First-principles data

Al$_3$Cu$_4$Ta$_6$ in No. 12
functional: DFT-PBE
E$_{form}$: -0.2 eV per atom

CaYbAs in I4/mmm
functional: r²SCAN+rVV10
E$_{form}$: -1.1 eV per atom

B$_4$CaMgRh$_4$ in No. 22
functional: DFT-r2SCAN
E$_{form}$: -0.6 eV per atom

Mg$_4$O$_{18}$S$_5$ in No. 11
functional: r²SCAN+rVV10
E$_{form}$: -2.0 eV per atom

IrMnP in No. 129
functional: DFT-r2SCAN
E$_{form}$: -0.5 eV per atom

AgBK$_2$S$_3$ in No. 15
functional: r²SCAN+rVV10
E$_{form}$: -0.9 eV per atom

LaRh4Te in P-6m2
functional: DFT-r2SCAN
E$_{form}$: -0.5 eV per atom

TlOH in R-3m
functional: rev-vdW-DF2
E$_{form}$: -0.8 eV per atom
experiment: TlOH (phase not stated): formation enthalpy = -57.1 kcal/mol (298 K)

Lu$_2$Se$_3$ in No. 11
functional: r²SCAN+rVV10
E$_{form}$: -2.1 eV per atom

Hf$_5$Se$_{12}$Sn$_2$ in No. 166
functional: r²SCAN+rVV10
E$_{form}$: -1.3 eV per atom

Ta9Rh2B8 in Immm
functional: DFT-PBE
E$_{form}$: -0.7 eV per atom

NaOH·3H$_2$O in No. 36
functional: r²SCAN+rVV10
E$_{form}$: -1.2 eV per atom